First-principles data

TaOF₃ in Cmcm was studied in r2SCAN+rVV10, where its enthalpy of formation equals -3.44 eV/atom. Within r²SCAN, TaPd₂ in Immm is found to have an enthalpy of formation of -0.46 eV/atom. Within r²SCAN, KBaScGe₂O₇ in P-1 is found to have an enthalpy of formation of -2.59 eV/atom. Within r²SCAN, WGe₂ in I4/mmm is found to have an enthalpy of formation of 0.13 eV/atom. Within r2SCAN+D4, HfNBr in P4/nmm is found to have an enthalpy of formation of -1.83 eV/atom. BaNiAs in Cmce was studied in r²SCAN, where its enthalpy of formation equals -0.91 eV/atom. Within r²SCAN, LaRu₃B₂ in P6/mmm is found to have an enthalpy of formation of -0.45 eV/atom. Ba₄Pd₁₁Cd₂H₂ in R-3m was studied in r²SCAN, where its enthalpy of formation equals -0.51 eV/atom.